AgZnGaS$_3$ in No. 122 (temperature: 600, bands: hse06, carriers: electrons, doping: 19) was studied in r2SCAN's bands fitted to HSE06's (with spin-orbit coupling), where its HSE06+SOC band gap of the bands used equals 2.37 eV.